DFT results

r²SCAN gives CuMg₁₄AlO₁₆ in Pmmm a rms displacement at 298 K (Cu, a) of 0.085 Å, a rms displacement at 298 K (Cu, b) of 0.095 Å, a rms displacement at 298 K (Cu, c) of 0.110 Å, a rms displacement at 298 K (Mg, a) of 0.063 Å, a rms displacement at 298 K (Mg, b) of 0.065 Å and a rms displacement at 298 K (Mg, c) of 0.065 Å.

r2SCAN+U gives LiMnO(PO4) in P-1 a rms displacement at 298 K (P, a) of 0.056 Å, a rms displacement at 298 K (P, b) of 0.061 Å, a rms displacement at 298 K (P, c) of 0.062 Å, a rms displacement at 298 K (O, a) of 0.077 Å, a rms displacement at 298 K (O, b) of 0.083 Å and a rms displacement at 298 K (O, c) of 0.081 Å.

r2SCAN+rVV10 predicts that TlTmTe2 in R-3m has a rms displacement at 298 K (Tl, c) of 0.148 Å, a rms displacement at 298 K (Tl, perpendicular to c) of 0.156 Å, a rms displacement at 298 K (Tm, c) of 0.112 Å, a rms displacement at 298 K (Tm, perpendicular to c) of 0.100 Å, a rms displacement at 298 K (Te, c) of 0.106 Å and a rms displacement at 298 K (Te, perpendicular to c) of 0.103 Å.

r²SCAN gives SrCuSeF in P4/nmm a rms displacement at 298 K (F, c) of 0.107 Å and a rms displacement at 298 K (F, perpendicular to c) of 0.099 Å.

r²SCAN gives Gd₂Si₂O₇ in P2₁/c a rms displacement at 298 K (O, a) of 0.079 Å, a rms displacement at 298 K (O, b) of 0.083 Å and a rms displacement at 298 K (O, c) of 0.081 Å.

r²SCAN predicts that Ca₂ZnHfS₅ in Cmc2₁ has a rms displacement at 298 K (Hf, a) of 0.084 Å, a rms displacement at 298 K (Hf, b) of 0.089 Å, a rms displacement at 298 K (Hf, c) of 0.100 Å, a rms displacement at 298 K (S, a) of 0.088 Å, a rms displacement at 298 K (S, b) of 0.094 Å and a rms displacement at 298 K (S, c) of 0.100 Å.

r²SCAN gives RbLaF₄ in Pnma a rms displacement at 298 K (F, a) of 0.113 Å, a rms displacement at 298 K (F, b) of 0.109 Å and a rms displacement at 298 K (F, c) of 0.113 Å.

r²SCAN predicts that Sr₃Al₂TiO₉ in P-3m1 has a rms displacement at 298 K (O, c) of 0.077 Å and a rms displacement at 298 K (O, perpendicular to c) of 0.077 Å.